r2SCAN predicts that Nb3V2W2 in C2/m has an energy of formation of 0.01 eV per atom. r²SCAN+rVV10 predicts that C3HF6KO4S2 in #15 has an energy of formation of -1.35 eV per atom.